DFT results

- Hf3PN6 [Cmc21]: DFT (r2SCAN) calculated band gap including spin-orbit coupling 0.00 eV